According to LDA, Nb4SiCN2 (space group C2/m) ((001) plane strained biaxially by +4.5%, remaining dimensions unchanged) has a density of states within about 0.2 eV of the Fermi energy of 0.394 states/eV per atom, an energy relative to the unstrained structure of 89.80 meV atom⁻¹ and a mean in-plane normal stress in the tension-positive convention of 22.01 GPa.